r2SCAN meta-GGA run on GaN in P63mc, H on N's site at the threading mixed (a+c) dislocation, Burgers vector 1/3⟨11-23⟩, line along [0001], glide plane (1-100), lowest core structure found, one defect per 10.4 Å of line finished: shortest interatomic distance from H in the bulk crystal (charge state +2) = 2.09 Å, q_Löwdin(H), bulk, defect charge +2 = -0.15 e
r2SCAN meta-GGA run on Si in Fd-3m, H interstitial at the interstitial-type Frank partial dislocation, Burgers vector 1/3⟨111⟩, line along ⟨110⟩, fault plane (111), core structure: 5/7 ring, with every atom fourfold, one defect per 15.4 Å of line finished: shortest interatomic distance from H in the bulk crystal (charge state +1) = 1.59 Å, q_Löwdin(H), bulk, defect charge +1 = -0.11 e